First-principles data

crystal & space group & case & functional & remark & result \\
\hline
rock-salt SnP & No. 225 & - & LAK & not checked against measurements & ballistic conductance per unit area across the (001) plane 0.709 ×10¹⁵ S/m²; ballistic conductance per unit area across the (110) plane 0.811 ×10¹⁵ S/m²; ballistic conductance per unit area across the (111) plane 0.854 ×10¹⁵ S/m²; ballistic conductance per area, mean over all planes 0.799 ×10¹⁵ S/m² \\
CaF2-type PtGa2 & - & - & PBEsol & not checked against measurements & ballistic conductance per unit area across the (001) plane 0.948 ×10¹⁵ S/m²; ballistic conductance per unit area across the (110) plane 0.898 ×10¹⁵ S/m²; ballistic conductance per unit area across the (111) plane 0.943 ×10¹⁵ S/m²; ballistic conductance per area, mean over all planes 0.928 ×10¹⁵ S/m² \\
CrB-type NbB & Cmcm & - & r2SCAN & not checked against measurements & ballistic conductance per unit area across the (111) plane 0.506 ×10¹⁵ S/m²; ballistic conductance per area, mean over all planes 0.524 ×10¹⁵ S/m² \\
ZrIr & Cmcm & - & RPBE & not checked against measurements & ballistic conductance per unit area across the (001) plane 0.357 ×10¹⁵ S/m²; ballistic conductance per unit area across the (100) plane 0.602 ×10¹⁵ S/m²; ballistic conductance per unit area across the (010) plane 0.221 ×10¹⁵ S/m²; ballistic conductance per unit area across the (110) plane 0.595 ×10¹⁵ S/m²; ballistic conductance per unit area across the (101) plane 0.546 ×10¹⁵ S/m²; ballistic conductance per unit area across the (011) plane 0.352 ×10¹⁵ S/m² \\
cubic SiP2 & - & after r2SCAN structural relaxation & r2SCAN & - & ballistic conductance per unit area across the (001) plane 0.178 ×10¹⁵ S/m²; ballistic conductance per unit area across the (110) plane 0.188 ×10¹⁵ S/m²; ballistic conductance per unit area across the (111) plane 0.190 ×10¹⁵ S/m² \\
orthorhombic Re2P & No. 62 & structure optimized with r2SCAN, axes chosen so that c > a > b & PBEsol & - & ballistic conductance per unit area across the (001) plane 0.608 ×10¹⁵ S/m²; ballistic conductance per unit area across the (100) plane 0.522 ×10¹⁵ S/m²; ballistic conductance per unit area across the (010) plane 0.578 ×10¹⁵ S/m²; ballistic conductance per unit area across the (110) plane 0.550 ×10¹⁵ S/m²; ballistic conductance per unit area across the (101) plane 0.554 ×10¹⁵ S/m²; ballistic conductance per unit area across the (011) plane 0.594 ×10¹⁵ S/m² \\
tetragonal BaRhGe3 & No. 107 & after r2SCAN structural relaxation & PBEsol & - & ballistic conductance per unit area across the (001) plane 0.404 ×10¹⁵ S/m²; ballistic conductance per unit area across the (100) plane 0.342 ×10¹⁵ S/m²; ballistic conductance per unit area across the (110) plane 0.336 ×10¹⁵ S/m²; ballistic conductance per unit area across the (101) plane 0.367 ×10¹⁵ S/m²; ballistic conductance per unit area across the (111) plane 0.349 ×10¹⁵ S/m² \\
hexagonal LiB & No. 194 & - & r2SCAN & not checked against measurements; the lattice has imaginary phonons at 295 K in one or more functionals & ballistic conductance per unit area across the (0001) plane 0.760 ×10¹⁵ S/m²; ballistic conductance per unit area across the (10-10) plane 0.205 ×10¹⁵ S/m²; ballistic conductance per unit area across the (11-20) plane 0.209 ×10¹⁵ S/m²; ballistic conductance per unit area across the (10-11) plane 0.574 ×10¹⁵ S/m²; ballistic conductance per area, mean over all planes 0.427 ×10¹⁵ S/m² \\
orthorhombic YRh3Si2 & No. 74 & r²SCAN geometry, c < a < b setting & r²SCAN+SOC & - & ballistic conductance per unit area across the (001) plane 0.142 ×10¹⁵ S/m²; ballistic conductance per unit area across the (100) plane 0.283 ×10¹⁵ S/m²; ballistic conductance per unit area across the (010) plane 0.142 ×10¹⁵ S/m²; ballistic conductance per unit area across the (110) plane 0.246 ×10¹⁵ S/m²; ballistic conductance per unit area across the (101) plane 0.212 ×10¹⁵ S/m²; ballistic conductance per unit area across the (011) plane 0.145 ×10¹⁵ S/m² \\
tetragonal LaAlGe & No. 109 & after r2SCAN structural relaxation & HSE06 & its Fermi surface is small, so slight doping could change this greatly; this method found a gap on its coarse mesh, which may be false & ballistic conductance per unit area across the (001) plane 0.0391 ×10¹⁵ S/m²; ballistic conductance per unit area across the (100) plane 0.0491 ×10¹⁵ S/m²; ballistic conductance per unit area across the (110) plane 0.0530 ×10¹⁵ S/m²; ballistic conductance per unit area across the (101) plane 0.0489 ×10¹⁵ S/m²; ballistic conductance per unit area across the (111) plane 0.0527 ×10¹⁵ S/m² \\
A15 Mo3Ir & - & after r2SCAN structural relaxation & HSE06 & the lattice has imaginary phonons at 295 K in one or more functionals & ballistic conductance per unit area across the (001) plane 0.663 ×10¹⁵ S/m²; ballistic conductance per unit area across the (110) plane 0.715 ×10¹⁵ S/m²; ballistic conductance per unit area across the (111) plane 0.744 ×10¹⁵ S/m² \\
tetragonal YNi2P2 & No. 139 & after r2SCAN structural relaxation & HSE06 & - & ballistic conductance per unit area across the (001) plane 0.497 ×10¹⁵ S/m²; ballistic conductance per unit area across the (100) plane 0.439 ×10¹⁵ S/m²; ballistic conductance per unit area across the (110) plane 0.425 ×10¹⁵ S/m²; ballistic conductance per unit area across the (101) plane 0.461 ×10¹⁵ S/m²; ballistic conductance per unit area across the (111) plane 0.441 ×10¹⁵ S/m² \\